DFT results

GaHg2Ni3 (space group P4/mmm, no. 123) / DFT (PBEsol) / energy of formation: -0.09 eV/atom